Within DFT (r2SCAN), KAlF4 (P21/m) (at 300 K) is found to have a median group velocity vg of the heat carriers in the most thermally resistive direction of 2.2 km s⁻¹ and a median τph (heat carriers, lowest-κ direction) of 4.2 ps.